First-principles data

compound, symmetry, theory, result
Ga3Al3N3As2P, P31m, PET-OMat-S (machine-learned potential), bulk modulus 89 GPa
SrMg, Pm-3m, DFT-PBEsol, density of states within about 0.2 eV of the Fermi level 0.877 states/eV per atom; mean Fermi velocity 4.674 10⁵ m/s